According to SOGGA, AgAu2Al (P63/mmc) has an average volume per atom of 17.2 Å3/atom.

According to r²SCAN, CaP2 (P21/m, monoclinic) has an average volume per atom of 20.3 Å3/atom.

According to PET-MAD-S 1.6 (machine-learned potential), ordered Cd0.6Zn0.4S (R3m, rhombohedral) has an average volume per atom of 23.0 Å3/atom.

At the PET-MAD-S 1.6 (machine-learned potential) level, Mg2Zn3S2Te3 (R3m) shows an average volume per atom of 26.3 Å3/atom.

According to EAM (force field), Pt5Au (P4/mmm, tetragonal) (under biaxial strain of -1.2% in the (001) plane) has an average volume per atom of 16.0 Å3/atom.

According to vdW-DF-C09, Mg2ZnN2 (I4/mmm, tetragonal) (+1% uniaxial deformation along [100]) has an average volume per atom of 12.1 Å3/atom.

According to PBEsol, MgSc2SnN4 (I-42m, tetragonal) has an average volume per atom of 14.1 Å3/atom.

According to rev-vdW-DF2, InNH2 (P3m1, trigonal) has an average volume per atom of 13.1 Å3/atom.